At the r2SCAN level, CaPbTe2 [R-3m] shows a net magnetization of 0.00 μB per atom. According to a fit to the RPA's screening (on r2SCAN's bands), K2Zn3SiAs4 [C222] has a range-separation parameter of the model dielectric function of 1.19 Å⁻¹. According to r2SCAN, Cu2MgSnS4 [I-42m] has a lattice thermal conductivity κ_a at 300 K from r2SCAN BTE calculations of 6.01 W/(m·K), a b-axis κ_l at T = 300 K obtained by solving the BTE with the r²SCAN functional of 6.01 W/(m·K), a c-axis lattice thermal conductivity at 300 K from the Boltzmann transport equation with r2SCAN of 5.37 W/(m·K), a phonon MFP at 50% of cumulative κ_L at 300 K from the Boltzmann transport equation with r2SCAN of 126.6 nm, a lattice contribution to the thermal conductivity at 300 K (directional average, single isotope per element, r2SCAN + BTE) of 5.84 W/(m·K) and a four-phonon contribution to the total scattering rate of heat-carrying phonons at 300 K (BTE, r2SCAN) of 17.4 %. According to r2SCAN, Ni3Mo2O8(TeO3) [C2/m] has a maximum local magnetic moment of 1.63 μB, a J_s of 0.00 T and an energy of the lowest non-ferromagnetic order relative to the ferromagnetic state of -2 meV per magnetic atom. At the r2SCAN+U level, BaCu2O2 [I4_1/amd] shows a net magnetization of 0.00 μB per atom. According to HSE06, HfNF [P2_1/c] has a calculated minimum direct energy gap of 4.15 eV and a bandgap calculated with spin–orbit coupling (SOC) of 3.68 eV. According to r2SCAN, Ta2Ni9Cu [P4/mmm] has a modulus of elasticity in shear of 100 GPa and an E of 261 GPa. According to HSEsol, Ca2UO5 [P2_1/c] has a net magnetization of 0.00 μB per atom. In experiments on Ca3N2 (α, anti-bixbyite, Ia-3), the band gap is 1.55 eV. According to G0W0 with the Wannier-Mott model (from r2SCAN), beta-Ca3N2 (remark: with the binding by the Wannier-Mott model) has a calculated E_g^opt (G0W0+BSE) of 1.77 eV and a lowest zero-momentum exciton energy E_X (G0W0/BSE) of 1.84 eV. According to r2SCAN+rVV10, Mg2CdSeS2 [P3m1] has a calculated bandgap energy of 1.56 eV. At the HSE06 level, Mg2GeSiN4 [Pc] shows a calculated minimum direct energy gap of 5.09 eV. According to r2SCAN+rVV10, HfTeS [P3m1] has a bulk modulus of 32 GPa.